When interstitially incorporated Mg in amorphous Y₂O₃ (charge state +2, averaged over cells) is calculated with HSE06 on r2SCAN geometries (remark: not checked against measurements; a learned potential made the glass), the activation barrier for moving 10 Å from the ground-state site is 3.40 eV. When an extra Rh atom in hydrogenated amorphous silicon carbonitride (SiCN:H) with 21% H (charge +1, mean over cells) is calculated with r2SCAN+rVV10 on r2SCAN geometries (remark: not checked against measurements; the glass is a bond-switching model; the guest binds to a flaw of the glass in some cells; may be too low, as a lower state was found), the activation barrier for moving 10 Å from the ground-state site is 3.56 eV. When interstitially incorporated Au in amorphous Si₂N₂O (charge state 0, averaged over cells) is calculated with DD-PBE0 on r2SCAN geometries (remark: not checked against measurements; a learned potential made the glass; charge or spin leaves the guest in some cells; a lower path may be missing), the activation barrier for moving 10 Å from the ground-state site is 2.33 eV. We ran r2SCAN+rVV10 on r2SCAN geometries on atomic Ir incorporated interstitially in a-C:H ([H] = 36 at.%) (charge state 0, averaged over cells) (remark: not checked against measurements; the glass is a bond-switching model; charge or spin leaves the guest in some cells; a saddle is unconfirmed; a lower path may be missing) and found that its activation barrier for moving 10 Å from the ground-state site is 3.42 eV. When an extra Ti atom in amorphous In2O3 (charge +4, mean over cells) is calculated with HSE06 on r2SCAN geometries (remark: not checked against measurements; a learned potential made the glass; may be too low, as a lower state was found; a lower path may be missing), the activation barrier for moving 10 Å from the ground-state site is 2.92 eV. When interstitially incorporated Ag in amorphous Si₃N₄ (charge state +1, averaged over cells) is calculated with PBEsol on r2SCAN geometries (remark: not checked against measurements; a learned potential made the glass; a lower path may be missing; the guest binds to a flaw of the glass in some cells), the activation barrier for moving 10 Å from the ground-state site is 3.21 eV. When interstitially incorporated La in amorphous Si₄O₅N₂ (charge state +1, averaged over cells) is calculated with PBEsol on r2SCAN geometries (remark: not checked against measurements; a learned potential made the glass; a lower path may be missing), the activation barrier for moving 10 Å from the ground-state site is 3.86 eV. When interstitially incorporated Zn in amorphous SrTiO₃ (charge state +2, averaged over cells) is calculated with HSE06 on r2SCAN geometries (remark: not checked against measurements; a learned potential made the glass), the activation barrier for moving 10 Å from the ground-state site is 1.80 eV. We ran HSE06 on r2SCAN geometries on one extra Rh atom in a BPSG network with three B and two P to every 14 Si (charge state +1, averaged over cells) (remark: not checked against measurements; the glass is a bond-switching model) and found that its activation barrier for moving 10 Å from the ground-state site is 1.49 eV. We ran PBEsol on r2SCAN geometries on one extra Co atom in a BPSG network with three B and two P to every 14 Si (charge state 0, averaged over cells) (remark: not checked against measurements; the glass is a bond-switching model) and found that its activation barrier for moving 10 Å from the ground-state site is 1.96 eV. When interstitially incorporated W in amorphous Ga₂O₃ (charge state +5, averaged over cells) is calculated with r2SCAN meta-GGA (remark: not checked against measurements; a learned potential made the glass; charge or spin leaves the guest in some cells; a saddle is unconfirmed; a lower path may be missing), the activation barrier for moving 10 Å from the ground-state site is 7.53 eV. We ran r2SCAN+rVV10 on r2SCAN geometries on an extra Ag atom in amorphous Al3O3N (charge +1, mean over cells) (remark: not checked against measurements; a learned potential made the glass; a lower path may be missing) and found that its activation barrier for moving 10 Å from the ground-state site is 2.51 eV. We ran r2SCAN meta-GGA on interstitially incorporated Co in amorphous TeO₂ (charge state +2, averaged over cells) (remark: not checked against measurements; a learned potential made the glass) and found that its activation barrier for moving 10 Å from the ground-state site is 1.58 eV. When an extra tungsten atom in CH₂-bridged organosilicate glass (SiCOH) with a CH₂ bridge fraction of 0.25 (charge state 0, averaged over cells) is calculated with DD-PBE0 on r2SCAN geometries (remark: not checked against measurements; the glass is a bond-switching model; an electronic state is unsure; a saddle is unconfirmed; a lower path may be missing), the activation barrier for moving 10 Å from the ground-state site is 3.81 eV. We ran r2SCAN+rVV10 on r2SCAN geometries on interstitially incorporated Zr in amorphous InGaZnO₄ (charge state +4, averaged over cells) (remark: not checked against measurements; a learned potential made the glass; a lower path may be missing) and found that its activation barrier for moving 10 Å from the ground-state site is 4.04 eV. When interstitially incorporated Zn in amorphous Zn₂SiO₄ (charge state +2, averaged over cells) is calculated with HSE06 on r2SCAN geometries (remark: not checked against measurements; a learned potential made the glass), the activation barrier for moving 10 Å from the ground-state site is 1.96 eV. When an extra Zn atom in amorphous Si2N2O (charge 0, mean over cells) is calculated with PBEsol on r2SCAN geometries (remark: not checked against measurements; a learned potential made the glass; the guest binds to a flaw of the glass in some cells; the glass settles at the lowest site, which raises the barrier), the activation barrier for moving 10 Å from the ground-state site is 2.62 eV. We ran HSE06 on r2SCAN geometries on a single Sc atom inserted into an amorphous SiN:H network with 20 at.% H (charge state +1, averaged over cells) (remark: not checked against measurements; the glass is a bond-switching model; a lower path may be missing; the guest binds to a flaw of the glass in some cells) and found that its activation barrier for moving 10 Å from the ground-state site is 3.70 eV. When interstitially incorporated Ir in amorphous La₂Si₂O₇ (charge state +1, averaged over cells) is calculated with r2SCAN meta-GGA (remark: not checked against measurements; a learned potential made the glass; a lower path may be missing), the activation barrier for moving 10 Å from the ground-state site is 2.82 eV. When an extra Ti atom in amorphous HfSiO4 (charge +3, mean over cells) is calculated with r2SCAN+rVV10 on r2SCAN geometries (remark: not checked against measurements; a learned potential made the glass), the activation barrier for moving 10 Å from the ground-state site is 2.38 eV. We ran HSE06 on r2SCAN geometries on interstitially incorporated Na in amorphous HfAl₂O₅ (charge state +1, averaged over cells) (remark: not checked against measurements; a learned potential made the glass; a lower path may be missing) and found that its activation barrier for moving 10 Å from the ground-state site is 2.31 eV. When an extra Mg atom in borosilicate glass with four B to 15 Si (charge +2, mean over cells) is calculated with r2SCAN meta-GGA (remark: not checked against measurements; the glass is a bond-switching model), the activation barrier for moving 10 Å from the ground-state site is 1.47 eV. We ran DD-PBE0 on r2SCAN geometries on interstitially incorporated Pt in amorphous HfO₂ (charge state 0, averaged over cells) (remark: not checked against measurements; a learned potential made the glass; a lower path may be missing) and found that its activation barrier for moving 10 Å from the ground-state site is 3.15 eV. When an extra calcium atom in a borosilicate glass with four B to 15 Si atoms (charge state +2, averaged over cells) is calculated with r2SCAN+rVV10 on r2SCAN geometries (remark: not checked against measurements; the glass is a bond-switching model), the activation barrier for moving 10 Å from the ground-state site is 1.21 eV.